DFT results

| Crystal | Space group | Case | Method | Remark | Isotropic hyperfine parameter a for ²⁷Al [MHz] | Axial part b of the aluminum-27 hyperfine interaction (A∥ = A_iso + 2b) [MHz] |
|---|---|---|---|---|---|---|
| wurtzite AlN | #186 | Si-S pair (Si_Al–S_N), charge +1, spin 1/2, about Cs symmetry, nucleus: Al with 4 N at 1.87 to 1.90 Å, 4.94 Å from the atom with the most spin, mean of 2 alike | DD-PBE0 on HSE06 geometries | the isotropic part lacks core polarization | 23.0 | 1.17 |
| alpha-Al2O3 | - | H-Ga pair (H_i–Ga_Al), charge 0, spin 1/2, about C3 symmetry, nucleus: Al with 6 O at 1.85 to 1.98 Å, 3.67 Å from the atom with the most spin, mean of 3 alike, the higher in isotropic coupling's size of 2 such | PBEsol on HSE06 geometries | this charge is never the stable one; the isotropic part lacks core polarization | 7.38 | 0.71 |